{"formula": "one Sb adatom on pristine θ-TaN(0001) with Ta termination", "xc": "RPBE", "remark": "not checked against measurements", "energy change on adsorbing an isolated atom on the surface (negative if bound) [eV]": -4.388}
{"formula": "a 4-atom Ta cluster on TiN(111), with a full layer of O in the places of the next N", "case": "lowest form found, unreacted with the surface", "xc": "RPBE", "remark": "the same calculation in r2SCAN+rVV10 missed its lab check; a much lower form may have been missed; a larger cell may hold a lower, longer shape; rests on an intact structure that is metastable against reacting with the surface; an idealized termination", "energy released per atom when isolated adatoms aggregate into the cluster (positive if exothermic) [eV]": -0.23, "ΔE for detaching one adatom to infinite separation on the surface [eV]": 0.18, "energy per atom above the bulk-metal reference [eV]": 2.43, "E_b = (E_slab + n E_atom − E_cluster/slab)/n [eV]": 5.05, "energy required to break up into separate 2- and 2-atom clusters on the surface [eV]": 2.84}
{"formula": "amorphous In-Ga-Zn-O (In:Ga:Zn = 3:1:2)", "case": "O atom (bonded to 2 In, 1 Ga and 1 Zn; 3.05 Å from the defect) at an O vacancy (charge 0; the missing O was bonded to 1 In, 1 Ga and 2 Zn; nearest metals Ga at 1.7 Å, Zn at 1.8 Å, Zn at 1.9 Å, In at 2.6 Å and Ga at 3.3 Å)", "xc": "r²SCAN", "remark": "such values missed their lab check; a learned potential made the glass", "C_Q(¹⁷O) [MHz]": 3.49, "electric field gradient asymmetry parameter": 0.88}
{"formula": "monoclinic P21/c HfO2 with uncompensated V_O on 6.25% of the O sites", "case": "stress-free, Hf32O60 cell", "xc": "r2SCAN+rVV10", "density [g cm⁻³]": 10.205, "effective polar-mode frequency [cm⁻¹]": 356}
{"formula": "peroxide O-O bond arising from self-trapping of holes (net charge +2) in amorphous In-Ga-Zn-O with [In]:[Ga]:[Zn] = 4:1:1", "case": "on atoms within a few Å of an O site at the top of the valence band, originally bonded to Zn at 1.92 Å, Zn at 1.92 Å, In at 2.04 Å", "xc": "HISS", "remark": "a learned potential made the glass; not checked against measurements, and a related check on crystals missed; one site in one model", "(2+/0) CTL below the CBM [eV]": 1.66, "(2+/0) CTL above the VBM [eV]": 1.60}
{"formula": "the aqueous half-reaction [Ru(NH3)4(H2O)2]³⁺ + e⁻ ⇌ [Ru(NH3)4(H2O)2]²⁺", "xc": "LC-ωPBE-D3(BJ)/SMD//B3LYP-D4 with no outer waters and a literature proton hydration energy", "remark": "the same calculation in ωB97M-V/SMD missed its lab check; the method's mean absolute error on like measurements is 0.44 V", "E°_red (vs. SHE) [V]": 0.26}
{"formula": "gas-phase dissociation ZrF3(NMe2)⁺ → ZrF2(NMe2)⁺ + F", "xc": "ωB97M-V//ωB97X-D3(BJ)", "remark": "not checked against measurements", "E_diss at 0 K [eV]": 4.87}
{"formula": "gas-phase ion-pair formation e⁻ + TiCp(OMe)2 → Ti(OMe)2⁺ + Cp⁻ + e⁻", "xc": "PBE0-D3(BJ)//ωB97X-D3(BJ)", "remark": "not checked against measurements", "0 K thermochemical limit for the reaction [eV]": 8.62}
{"formula": "otherwise clean silicon (001) surface with 2×1 periodicity and a single phosphorus atom immediately below the reaction site", "case": "reaction SiH3* → SiH2* + H* (decomposition of an adsorbed fragment; the group's H moves to a surface Si atom that is three or more bonds from its site, and its Si atom bonds to a surface Si atom that is two bonds from its site) at the two atoms of one dimer (Si-SiH3 and Si-H), 2.36 nm² cell", "xc": "transition-state theory on RPBE//r2SCAN+rVV10", "remark": "r2SCAN+rVV10 missed its lab check on barriers; a bare dimer is flat rather than buckled in some state; a lower path may exist; its electronic state is in doubt", "log10 of the rate constant in s⁻¹ at 400 °C": 5.2, "log10 of the rate constant in s⁻¹ at 600 °C": 6.9, "log10 of the rate constant in s⁻¹ at 800 °C": 8.0, "log10 of the rate constant in s⁻¹ at 1000 °C": 8.8}
{"formula": "alpha-Al2O3", "sg": "R-3c", "case": "vacancy of O next to interstitial H, charge 0, spin 1/2, about C1 symmetry, nucleus: Al with 5 O at 1.87 to 2.02 Å, with the most spin", "xc": "PBEsol on HSE06 geometries", "remark": "this charge is never the stable one; the isotropic part lacks core polarization", "²⁷Al Fermi contact coupling A_iso [MHz]": 811, "²⁷Al anisotropic hyperfine constant b (A∥ = a + 2b) [MHz]": 26.8}
{"formula": "the gas-phase dissociative ionization e⁻ + SnMe3F → SnMe3⁺ + F + 2 e⁻", "xc": "r2SCAN-D4//ωB97X-D3(BJ)", "remark": "not checked against measurements", "0 K thermochemical limit for the reaction [eV]": 11.68}
{"formula": "Cr_Mo+V_S defect complex in free-standing 2H-MoS2 single layer", "xc": "r2SCAN+rVV10", "most stable charge state for E_F at midgap [e]": 0.00}